Within PBEsol, ZrCr2B4 in #71 (in the TaCr2B4 lattice) (remark: doubtful: the average over energy may be far from the value at the Fermi level itself, and can even change the other way) is found to have a DOS within ~0.2 eV of E_F of 0.581 states/eV per atom.

ScBiO3 in #9 (uniaxially strained by +0.75% along [001]) was studied in PBEsol, where its maximum distance from Bi to its first-shell neighbors equals 2.465 Å and its avg. transverse strain ε_T equals -0.220 %.

Within r2SCAN, Ti3Co13 in P-6m2 (at 4 GPa) (remark: doubtful) is found to have a cell length a of 5.001 Å, a c lattice constant of 8.264 Å, a density of 8.438 g/cc, an average nearest-neighbour interatomic distance of 2.434 Å, a shortest bond length from Ti to its first coordination sphere of 2.437 Å and a maximum distance from Ti to its first-shell neighbors of 2.665 Å.

Within PBEsol, Rb3KBe2Pb2 in #6 is found to have a m_e* of 0.19 mₑ.